DFT results

compound	symmetry	method	volume [A^3/atom]
CdZnSSe	Pmm2	PBE+D3(BJ)	23.9